First-principles data

NaSbSe₂ [C2/c, No. 15] / hybrid DFT (HSE06) / net magnetization: 0.00 μB per atom
C-type scandium(III) oxide / DFT (r2SCAN) / net magnetization: 0.00 μB per atom
RuCu₂AlSi [Cmcm, No. 63] / DFT (r2SCAN) / net magnetization: 0.00 μB per atom
LaInI4 [C2/m] / r2SCAN+rVV10 / net magnetization: 0.00 μB per atom
cesium graphite [P6/mmm, No. 191] / DFT (r2SCAN) / net magnetization: 0.00 μB per atom
NaEuSnF₆ [P3, No. 143] / r2SCAN+rVV10 / net magnetization: 0.67 μB per atom
CsAuSe₃ [C2/c, No. 15] / r2SCAN+rVV10 / net magnetization: 0.00 μB per atom
LiNi₂CrO₄ [P2/m, No. 10] / r2SCAN+U (remark: the magnetic order is undecided) / net magnetization: 0.88 μB per atom
Na3SrNiGe [P-3m1] / DFT (r2SCAN) / net magnetization: 0.00 μB per atom
BaTi(AsO₄)₂ [C2/m, No. 12] / DFT (r2SCAN) / net magnetization: 0.00 μB per atom
Ta₄ReC₅ [R3m, No. 160] / DFT (r2SCAN) / net magnetization: 0.00 μB per atom
CuIn2Si2As5 [P1] / hybrid DFT (HSE06) / net magnetization: 0.00 μB per atom